We ran transition-state theory on RPBE with r2SCAN+rVV10's prefactor on W adatom on W(110), ε<sub>biax</sub> = +3% (remark: not checked against measurements) and found that its per-path rate constant for hopping in the lowest-barrier direction at 25 °C is 7.8e-05 s⁻¹, its per-path rate constant for hopping in the lowest-barrier direction at 100 °C is 0.15 s⁻¹, its per-path rate constant for hopping in the lowest-barrier direction at 250 °C is 800 s⁻¹ and its per-path rate constant for hopping in the lowest-barrier direction at 400 °C is 94000 s⁻¹.
When a lone Mo adatom on the Sb-alloyed Ru(0001) surface, with Sb in 25% of top-layer sites is calculated with transition-state theory on RPBE with PBEsol's prefactor (remark: not checked against measurements; the added element's arrangement is assumed), the per-path rate constant for hopping in the lowest-barrier direction at 25 °C is 2e-06 s⁻¹, the per-path rate constant for hopping in the lowest-barrier direction at 100 °C is 0.0090 s⁻¹, the per-path rate constant for hopping in the lowest-barrier direction at 250 °C is 130 s⁻¹ and the per-path rate constant for hopping in the lowest-barrier direction at 400 °C is 27000 s⁻¹.
We ran transition-state theory on RPBE with r2SCAN+rVV10's prefactor on a lone Mo adatom on the Ti-alloyed Cu(111) surface, with Ti in 25% of top-layer sites (remark: not checked against measurements; the added element's arrangement is assumed) and found that its per-path rate constant for hopping in the lowest-barrier direction at 25 °C is 3.5e+06 s⁻¹, its per-path rate constant for hopping in the lowest-barrier direction at 100 °C is 6.2e+07 s⁻¹, its per-path rate constant for hopping in the lowest-barrier direction at 250 °C is 1.6e+09 s⁻¹ and its per-path rate constant for hopping in the lowest-barrier direction at 400 °C is 1e+10 s⁻¹.
When a Rh self-adatom on Rh(111) with 25 at.% Ru in the outermost layer is calculated with transition-state theory on r2SCAN+rVV10 with PBEsol's prefactor (remark: not checked against measurements; the program warned about an electronic state; the slab's magnetism may be an artefact; the added element's arrangement is assumed), the per-path rate constant for hopping in the lowest-barrier direction at 25 °C is 37000 s⁻¹, the per-path rate constant for hopping in the lowest-barrier direction at 100 °C is 1.4e+06 s⁻¹, the per-path rate constant for hopping in the lowest-barrier direction at 250 °C is 8.5e+07 s⁻¹ and the per-path rate constant for hopping in the lowest-barrier direction at 400 °C is 8.4e+08 s⁻¹.
When a Co adatom on Mo(110) is calculated with transition-state theory on RPBE with r2SCAN+rVV10's prefactor (remark: the same calculation in r2SCAN+rVV10 missed its lab check on barriers; functionals disagree on its spin), the per-path rate constant for hopping in the lowest-barrier direction at 25 °C is 88000 s⁻¹, the per-path rate constant for hopping in the lowest-barrier direction at 100 °C is 2.8e+06 s⁻¹, the per-path rate constant for hopping in the lowest-barrier direction at 250 °C is 1.4e+08 s⁻¹ and the per-path rate constant for hopping in the lowest-barrier direction at 400 °C is 1.3e+09 s⁻¹.
We ran transition-state theory on r2SCAN+rVV10 on a single Cu adatom on 1 ML pseudomorphic Rh/Ir(111) (remark: not checked against measurements; the program warned about an electronic state; the added element's arrangement is assumed) and found that its per-path rate constant for hopping in the lowest-barrier direction at 25 °C is 1.4e+10 s⁻¹ and its per-path rate constant for hopping in the lowest-barrier direction at 100 °C is 3.7e+10 s⁻¹.
We ran transition-state theory on r2SCAN+rVV10 with RPBE's prefactor on a single Mo adatom on Co(0001) with Ti in a quarter of its top layer (remark: not checked against measurements; the added element's arrangement is assumed) and found that its per-path rate constant for hopping in the lowest-barrier direction at 25 °C is 0.0039 s⁻¹, its per-path rate constant for hopping in the lowest-barrier direction at 100 °C is 4.3 s⁻¹, its per-path rate constant for hopping in the lowest-barrier direction at 250 °C is 12000 s⁻¹ and its per-path rate constant for hopping in the lowest-barrier direction at 400 °C is 1e+06 s⁻¹.
When Pt adatom on Ru(2 ML)/Pt(111), pseudomorphic is calculated with transition-state theory on r2SCAN+rVV10 (remark: not checked against measurements; the added element's arrangement is assumed; the prefactor is assumed, and may be tenfold off), the per-path rate constant for hopping in the lowest-barrier direction at 25 °C is 38000 s⁻¹, the per-path rate constant for hopping in the lowest-barrier direction at 100 °C is 2.1e+06 s⁻¹, the per-path rate constant for hopping in the lowest-barrier direction at 250 °C is 2.3e+08 s⁻¹ and the per-path rate constant for hopping in the lowest-barrier direction at 400 °C is 3.2e+09 s⁻¹.
We ran transition-state theory on RPBE with r2SCAN+rVV10's prefactor on a single Ir adatom on Ta(100) (remark: the same calculation in r2SCAN+rVV10 missed its lab check on barriers) and found that its per-path rate constant for hopping in the lowest-barrier direction at 25 °C is 6.3e-23 s⁻¹, its per-path rate constant for hopping in the lowest-barrier direction at 100 °C is 5.7e-16 s⁻¹, its per-path rate constant for hopping in the lowest-barrier direction at 250 °C is 4.8e-08 s⁻¹ and its per-path rate constant for hopping in the lowest-barrier direction at 400 °C is 0.0012 s⁻¹.